Simulation summary

Hf(NEtMe)4 adsorbed on amorphous SiO2 with 2.1 OSiMe3 and 2.1 OH per nm² (coverage 0.69 per nm², intact) was studied in r2SCAN+rVV10 (remark: one small patch, and a learned potential made the glass; the surface is metastable, as it has a lower form), where its sum of the net atomic Bader charges over the adsorbate equals 0.02 e and its vacuum level shift upon adsorption equals 0.17 eV.

Within DFT (LDA), rutile TiO2 with 2 Y_Ti and 1 V_O per 8-f.u. cell (lowest arrangement found, (110) film clamped to the lattice of MoO2, space group C2, the ideal rutile cell's axes a ≤ b) (remark: not checked against measurements; the rutile cell is partly reconstructed; an anion lies between two sites, so this means little; functionals give different space groups; for one orientation of the dopants; undoped rutile TiO2 comes out much too soft; includes local shifts around the defects) is found to have a mean Ti polar displacement ⟨ua⟩ of 0.093 Å, a mean polar off-centring of titanium along the b axis of 0.093 Å, a mean Ti polar displacement along the c axis of 0.000 Å and an ionic polarisation using formal charges of 10.1 μC cm⁻².

a freestanding GaN thin film with (11-20) orientation and 10 cation layers derived from the wurtzite structure (P63mc) (in-plane lattice relaxed, with areas as cut, bare) was studied in r2SCAN+rVV10 (remark: this method missed its lab check), where its expansion (+) or contraction (−) of the 1–2 cation layer spacing relative to bulk (numbering starts at the outermost layer, both faces averaged) equals -16.4 %, its expansion (+) or contraction (−) of the 2–3 cation layer spacing relative to bulk (numbering starts at the outermost layer, both faces averaged) equals 4.0 %, its expansion (+) or contraction (−) of the 3–4 cation layer spacing relative to bulk (numbering starts at the outermost layer, both faces averaged) equals -1.4 %, its expansion (+) or contraction (−) of the 4–5 cation layer spacing relative to bulk (numbering starts at the outermost layer, both faces averaged) equals 0.2 % and its expansion (+) or contraction (−) of the 5–6 cation layer spacing relative to bulk (numbering starts at the outermost layer, both faces averaged) equals -0.5 %.

Within RPBE//rev-vdW-DF2, the step Al(N(CH3)2)(CH3)2* → Al(CH3)2* + N(CH3)2* on the Al/Sc-terminated Al3Sc(111) surface (remark: this method puts whole depositions too far uphill) is found to have an energy change of the surface reaction, each species adsorbed on its own of 0.11 eV.